Calculated properties

adsorbed Ir(cyclo-CCHCHCHCH) on the (211) facet of iridium by rev-vdW-DF2 -> nearest-neighbor distance from adsorbate Ir to surface Ir 2.57 Å, smallest bond length between C of the adsorbate and Ir of the surface 2.13 Å, iridium–carbon bond length in the adsorbate 2.14 Å, longest carbon-carbon bond length in the adsorbate 1.51 Å